DFT results

We ran PBEsol on cubic CaSnF6 [Fm-3m] and found that its static dielectric constant is 4.8.
We ran HSE06 on orthorhombic Fe2Co [Cmmm] and found that its calculated band gap is 0.00 eV.
We ran r2SCAN+rVV10 on monoclinic PtPbS2Se [C2/m] and found that its formation energy is -0.26 eV per atom.
We ran r2SCAN on cubic MnRh2Ti [Fm-3m] (fixed MnRh2Ga cell) and found that its lowest optical phonon at the zone centre (negative if imaginary) is 211.1 cm⁻¹.
We ran r2SCAN on hexagonal Ca3Ag [P-6m2] (fixed Ca3Mg cell) and found that its mean distance to the nearest neighbour is 3.335 Å and its mean distance from the Ag site to its 12 nearest neighbours is 3.505 Å.
We ran HSE06 on hexagonal Nb2ZnC [P6_3/mmc] (biaxially strained by -1% in the (10-10) plane) (remark: without LO-TO splitting) and found that its highest zone-center phonon frequency is 692 cm⁻¹.
We ran PBEsol on hexagonal vanadium(III) nitride (VN) [P-62m] and found that its lowest optical phonon at the zone centre (negative if imaginary) is 242.1 cm⁻¹.
When rhombohedral In2GeO [R-3m] is calculated with MACE-MPA-0 (machine-learned potential), the elastic constant C44 is 8.95 GPa, the Poisson's ratio (Hill average) is 0.385, the longitudinal speed of sound in a polycrystal is 3.335 km/s, the transverse speed of sound in a polycrystal is 1.443 km/s and the elastic Debye temperature is 178.5 K.
When monoclinic Ag2In2GeO6 [C2/m] is calculated with PBEsol, the formation energy is -1.19 eV per atom.
When tetragonal MgCuO2 [P4/mmm] is calculated with PBEsol+DMFT, the calculated band gap is 0.00 eV.
When monoclinic cadmium carbodiimide (CdCN2) [C2/m] is calculated with LDA (remark: doubtful: it includes the strain energy of another functional's geometry), the formation energy is -0.06 eV per atom.
We ran r2SCAN on rhombohedral Be5STe4 [R3m] (biaxially strained by +1% in the (10-10) plane) and found that its lowest optical phonon at the zone centre (negative if imaginary) is 49.50 cm⁻¹.
When cubic aluminium monotelluride (AlTe) [F-43m] is calculated with rev-vdW-DF2, the volume is 34.8 Å³ per atom.
When AgCuMnSiTe4 [I-4] is calculated with r2SCAN (remark: without LO-TO splitting), the highest zone-center phonon frequency is 338 cm⁻¹.
Measurements on FePt (L1_0, P4/mmm) find a saturation moment per atom of 1.7 μB (approximate value, magnetometry). We ran MS-PBEl on tetragonal iron platinum (FePt) [P4/nmm] (remark: doubtful: it relaxed to a cell whose proportions differ from the given one's by over 8%) and found that its net magnetic moment is 1.68 μB per atom.
We ran r2SCAN on trigonal Cs2CoS2F [P-3m1] (ε_[0001] = +0.75%, uniaxial) and found that its volume is 22.2 Å³ per atom.